DFT results

r2SCAN+rVV10 gives the reaction F* + HfCp(NMe2)3 → NMe2* + Hf(C5H5)F(NMe2)2 (HfCp(NMe2)3 = (cyclopentadienyl)tris(dimethylamido)hafnium) on TiN(111) slab with F adatoms filling all the positions that would continue the N sublattice (0.93 nm² cell) (remark: a structure isn't fully relaxed; crowded by its periodic images) a zero-point correction to the TS energy referenced to the separated reactants of 0.11 eV.